First-principles data

Ca2TbUO6 [R3] / HSE06 (remark: 4f moments left out) / size of the largest magnetic moment inside any uranium atomic sphere: 0.89 μB